[DFT (PBEsol)] Sc4CoRh5Sn4 in Pm: formation energy per atom = -0.85 eV per atom
[DFT (LDA)] NbWSSe3 in Pmn21 (remark: doubtful: it includes the strain energy of another functional's geometry): formation energy per atom = -0.84 eV per atom
[PET-MAD-S 1.6 (machine-learned potential)] AgCuHgSiS4 in I-4: formation energy per atom = -0.47 eV per atom
[PET-OMat-S (machine-learned potential)] MgCd3Zn2Te2S4 in Cm: formation energy per atom = -0.69 eV per atom
[DFT (PBEsol)] Ag3Cu7 in P4mm: formation energy per atom = 0.06 eV per atom
[PET-OMat-S (machine-learned potential)] Ca2AgPdZn in C2/c: formation energy per atom = -0.49 eV per atom
[SOGGA] Hf2TiSnTe8 in P2/m (remark: doubtful: it includes the strain energy of another functional's geometry): formation energy per atom = -0.56 eV per atom
[BEEF-vdW] Cu7PtAu in Imm2 (remark: doubtful: it includes the strain energy of another functional's geometry): formation energy per atom = -0.03 eV per atom
[r2SCAN-L] Pd3NiSe8 in C2/m (remark: doubtful: it includes the strain energy of another functional's geometry): formation energy per atom = -0.28 eV per atom
[SevenNet-l3i5 (machine-learned potential)] Mo2GaC in R3m: formation energy per atom = -0.15 eV per atom
[DFT (LDA)] MnRuNiAl in F-43m (remark: doubtful: it includes the strain energy of another functional's geometry): formation energy per atom = -0.27 eV per atom
[r2SCAN-L] Hf2TiSnS6Se2 in Cm (remark: doubtful: it includes the strain energy of another functional's geometry): formation energy per atom = -1.27 eV per atom
[hybrid DFT (HSE06)] Zr4Se3S in I4mm (remark: doubtful: it includes the strain energy of another functional's geometry): formation energy per atom = -1.44 eV per atom
[DFT (r2SCAN)] EuIrPt in Imma: formation energy per atom = -0.85 eV per atom
[PET-OMat-S (machine-learned potential)] CoPS (cobalt phosphosulphide) in P21/c: formation energy per atom = -0.57 eV per atom
[PET-OMAD-S (machine-learned potential)] Ga3AlN2P2 in R3m: formation energy per atom = -0.34 eV per atom
[DFT (r2SCAN)] TiMo3N4 in P63/mmc: formation energy per atom = -0.81 eV per atom
[r2SCAN-L] ordered HfAs0.5P0.5 in R-3m (remark: doubtful: it includes the strain energy of another functional's geometry): formation energy per atom = -1.15 eV per atom
[hybrid DFT (HSE06)] Ca5MgS6 in C2/m: formation energy per atom = -2.18 eV per atom
[rSCAN] Hf3Zr3CoIn2 in P-62m (remark: doubtful: it includes the strain energy of another functional's geometry): formation energy per atom = -0.26 eV per atom
[DFT (PBEsol)] YGaN2 in P3121: formation energy per atom = -1.07 eV per atom
[SevenNet-0 (machine-learned potential)] CuIn2PSe2 in I-4m2: formation energy per atom = -0.38 eV per atom
[DFT (r2SCAN)] CsLaTe2 in P63/mmc: formation energy per atom = -1.78 eV per atom
[AM05] TaRh2Ni in I4/mmm: formation energy per atom = -0.44 eV per atom